Calculated properties

r2SCAN+U predicts that orthorhombic La₃TiO₆ (Cmc2₁) has a formation enthalpy of -3.60 eV per atom. DFT-HSE06 predicts that monoclinic Hg₂Ga₄GeSiP₈ (Pm) has a formation enthalpy of -0.29 eV per atom. DFT-r2SCAN gives ZrZn (Pm-3m) a formation enthalpy of -0.32 eV per atom. r2SCAN+rVV10 gives tetragonal Ni₅SbTe₂ (I4/mmm) a formation enthalpy of -0.19 eV per atom. DFT-r2SCAN predicts that rhombohedral InGaO₃ (R3c) has a formation enthalpy of -1.92 eV per atom. r2SCAN+rVV10 predicts that Cs5As6F (P-6m2) has a formation enthalpy of -0.93 eV per atom. DFT-HSE06 gives rhombohedral TaNS (R-3m) a formation enthalpy of -1.15 eV per atom. DFT-r2SCAN gives orthorhombic aluminum arsenate (Cmmm) a formation enthalpy of -2.16 eV per atom. In experiments on AlAsO4 (P3121), the formation enthalpy is -1431.1 kJ/mol (298.15 K).